Simulation summary

- Mn2Sc2O7 [Fd-3m], neutral O vacancy, site 48f at 0.34 0.12 0.12, O-rich: r²SCAN+U variation of the total magnetic moment 2 μB